DFT results

## an adatom of H on free-standing monolayer 1T-PtSe2
HSE06 results
remark: such sites, shapes and spins missed their lab check
perpendicular height of the H atom above the sheet's outermost atomic plane for q = 0: 1.15 Å
q_Bader(H), charge state 0: -0.08 e
N_↑ − N_↓ (q = -1): 0.0 Bohr magnetons
shortest H–Se bond length, charge state -1: 1.51 Å
perpendicular height of the H atom above the sheet's outermost atomic plane for q = -1: 1.06 Å
q_Bader(H), charge state -1: -0.12 e

## interstitial O in amorphous InGaZnO4 of low density (4.75 g/cm³), at a site where it rests at charge 0 as a peroxide ion, with O bonded to Ga at 1.84 Å, and O bonded to Zn at 1.90 Å, In at 2.18 Å, Fermi level at the conduction band minimum, against ½O2
DD-PBE0 results
remark: a learned potential made the glass; not checked against measurements, and a related check on crystals missed; one site in one model
E^f (q = 0): 0.66 eV
E^f (q = -2): -2.38 eV

## isolated slab with 2 metal-atom layers built from bulk ferroelectric Pca21 HfO2 in the (001) orientation, bulk P ∥ c, clean slab, +/− faces set by P as cut
r2SCAN+rVV10 results
remark: not checked against measurements; the film left that phase as it relaxed, and what it became depends on the search
average bond length of 2-fold coordinated O at the negative polar surface: 2.00 Å
mean Bader charge qB of oxygen with 2 cation neighbours at the negatively polarised face: -1.28 e
average bond length of 3-fold coordinated O at the negative polar surface: 2.07 Å
mean Bader charge qB of oxygen with 3 cation neighbours at the negatively polarised face: -1.30 e

## BN [F-43m], vacancy of B, charge -2, spin 1/2, about C3v symmetry, nucleus: B with 4 N at 1.56 Å, 3.83 Å from the atom with the most spin, mean of 3 alike
HSE06 results
CQ(¹¹B): 0.06 MHz
net unpaired spin inside the atomic Voronoi polyhedron: 0.004 electrons
p contribution to the site's PAW-sphere spin magnetisation: 0.002 electrons

## the reaction CH3N* → CH3* + N* on Co(0001)
harmonic transition-state theory on RPBE//rev-vdW-DF2 results
lg(k_fwd/s⁻¹) at 200 °C: -3.9
lg(k_fwd/s⁻¹) at 300 °C: -0.9
lg(k_fwd/s⁻¹) at 400 °C: 1.2
log10 of the backward rate constant in site⁻¹ s⁻¹ at 300 °C and unit coverages: 1.9

## amorphous HfO2 on monolayer WSe2, Hf atom (bonded to 8 O at 1.93 to 2.74 Å; 1.9 Å from the defect's centre; 2.9 Å into the amorphous HfO2 from the interface) at an O dangling bond (backed by two Hf) (charge -1; 1.5 Å into the amorphous HfO2 from the interface) in a stack
PBEsol ΔSCF on HSE06+D3(BJ) geometries results
remark: atoms' shifts narrowly missed their lab check; one small model of the interface; the frozen core made Hf's shifts 21% too large in test molecules
Hf 4f chemical shift from the average binding energy in the bulk-like region of the amorphous HfO2 in the absence of the defect: 0.08 eV
Hf 4f ΔBE (initial-state part, ref. mean BE inside a-HfO2 without the defect): 0.13 eV
screening contribution to the Hf 4f binding-energy shift with respect to the average inside the a-HfO2 without the defect: -0.05 eV

## amorphous Ta2O5 surface bearing 4.7 OH groups per nm², reaction O-H* + Hf(MeCp)2Me(OMe) → O-Hf(MeCp)2Me* + MeOH (Hf(MeCp)2Me(OMe) = methoxo(methyl)bis(methylcyclopentadienyl)hafnium), supercell area of 1.27 nm²
optB88-vdW//r2SCAN+rVV10 results
remark: r2SCAN+rVV10 missed its lab check on barriers; one patch of a glass that a learned potential made; the slab has a lower form
transition-state energy referenced to the reactants at infinite separation: -1.27 eV

## alpha-alumina [R-3c, #167], carbon-on-oxygen substitution, spin-1 center in the 0 charge state, symmetry close to C2
HSE06 results
remark: such values missed their lab check; not corrected for spin contamination; values under 150 MHz may be the supercell's
electron spin dipole-dipole part of the fine-structure parameter D: 20947 MHz
magnitude of the spin-spin contribution to the fine-structure parameter E: 116 MHz